DFT results

Formula & System & Method & Remark & Core-level F 1s binding-energy shift (relative to F bonded to C in gaseous C4F6, 1.31 Å from its heavy neighbour) [eV] \\
\hline
bare monoclinic HfO2(-111) & F atom (bonded to C, and to Hf of the surface) of intact adsorbed hexafluorobutadiene, coverage 0.76 per nm² & HSE06 ΔSCF on r2SCAN+rVV10 geometries & not checked against measurements; at best metastable, as a reacted form is lower & -3.19 \\